At the r²SCAN level, the (011) surface of AlVBO4 [Imma] shows an ionization energy of 3.2 eV.

According to r²SCAN+rVV10, an AlCdSbSe(010) slab [Pca2₁] has an ionization energy of 5.1 eV.